DFT results

GdSbO4 in P2/c | r2SCAN meta-GGA | formation energy -2.5 eV per atom
FeMg2O4 in I4_1/amd | DFT (PBEsol) | density of states within about 0.4 eV of the Fermi level 0.394 states/eV per atom | spin polarisation near the Fermi level 99.83 % | largest spin moment on one atom 3.008 μB
Al2Sc4As5Se in P1 | DFT (PBEsol) | mean distance from Al to its 6 nearest neighbours 2.658 Å
AlV3C2 in P6_3/mmc, neutral vanadium-on-aluminum antisite defect, 48-atom cell, from the pure elements | HSE06 hybrid DFT (remark: doubtful: it includes the strain energy of another functional's geometry) | formation energy 1.0 eV
TaBiBa2O6 in R-3, Sn_Ta center, 1 in 4 | DFT-LDA (remark: doubtful) | net spin moment of the cell 0.279 μB | largest spin moment on one atom 0.017 μB
Ir3Ta(0001) in R-3m, 4.5 Å film | HSE12s | density of states within about 0.2 eV of the Fermi level 0.835 states/eV per atom
Ag8Au3(100) in C2/m, 13.1 Å film | r2SCAN+SOC | density of states within about 0.2 eV of the Fermi level 0.277 states/eV per atom
Ir6Ti2B in P4/mmm, Va_Ir^{0} center (13-fold site), 36-atom cell, from the pure elements | SevenNet-0 (machine-learned potential) | formation energy 1.5 eV
Al3La9O2 in P-3m1 | r2SCAN meta-GGA | lattice constant a 7.142 Å | lattice constant c 8.757 Å
CuLaBaS3 in Pnma, Pb_Cu center, 1 in 8 | r2SCAN meta-GGA | lattice constant a 11.38 Å | lattice constant b 4.305 Å | lattice constant c 11.95 Å | mean distance from the doped site to its 4 nearest neighbours 2.709 Å | change in volume per atom 2.586 %
WNb6C2N5 in P1, Va_Nb^{0} center (site 1 of 6), 28-atom cell | HSE06 hybrid DFT | density of states within about 0.4 eV of the Fermi level 0.216 states/eV per atom
Al2FeLaO6 in R3 | MS-B86bl (remark: not the ground state) | largest spin moment on one atom 4.049 μB
NiSbTe in P2_13 | MACE-MPA-0 (machine-learned potential) | formation energy -0.2 eV per atom
Sr2CaMg3, (110) film, about 9 Å thick (on the ordered crystal's own axes), with Ba for the outermost Ca | DFT (PBEsol) | work function 2.8 eV
W5Ta2Ti in I4/mmm, Va_Ti^{0} center, 32-atom cell | r2SCAN+SOC | density of states within about 0.4 eV of the Fermi level 0.745 states/eV per atom
LaAu3Ge in Cm | PET-OMat-S (machine-learned potential) | volume 22 Å³ per atom